Computed values

AuCu on InGaP2(001) / r2SCAN with HSE06 band edges (remark: this method failed its lab check) / barrier height Φ_Bn: 0.95 eV / barrier height Φ_Bp: 0.79 eV